{"compound": "GaP", "system": "Zr at the Ga position (ZrGa), most stable geometry for each charge state", "method": "DD-r²SCAN", "remark": "not checked against measurements", "isotropic principal value of the elastic dipole (positive if it expands the crystal) (charge -1, Fermi level at the valence band top) [eV]": 7.3}
{"compound": "InP", "system": "Sb at the In position (SbIn), most stable geometry for each charge state", "method": "DD-r²SCAN", "isotropic principal value of the elastic dipole (positive if it expands the crystal) (charge +1, Fermi level at the valence band top) [eV]": 3.8}